Calculated properties

wurtzite GaN (space group P63mc), Ge on Ga's site next to interstitial H, net spin 1 μB at charge +1 and 0 μB at charge 0, in a metastable form at charge +1 / HISS (remark: one charge is never the lowest (negative U); the pair isn't bound at some charges) / generalised configuration coordinate offset ΔQ between the +1 and 0 charge states: 2.34 amu^½ Å / maximum atomic displacement between charge states +1 and 0: 0.31 angstrom